cubic Pd2CuSn (space group Fm-3m) / DFT (PBEsol) / density of states within about 0.4 eV of the Fermi level 0.411 states/eV per atom